a-SiO2 with a surface OH coverage of 4.1 per nm², (cyclopentadienyl)trimethoxohafnium adsorbed on a full inhibitor layer of acetic acid (bound by AcOH + OH* → C2H3O2* + H2O; 3.4 per nm²), less one molecule per cell,, 1.45 nm² periodic slab model by HSE06-D3(BJ)//r2SCAN+rVV10 (remark: not checked against measurements; one patch of a glass that a learned potential made; the slab has a lower form) -> E_ads of the molecule (negative = bound) -1.04 eV